rhombohedral Ni2CoFe3(PO4)6 (R3) by r²SCAN+U -> logarithmic volume derivative of the magnetic moment 1.47, inverse volume compressibility 116 GPa
orthorhombic AgBi3 (Imm2) by r²SCAN+rVV10 -> volume 29 A^3/atom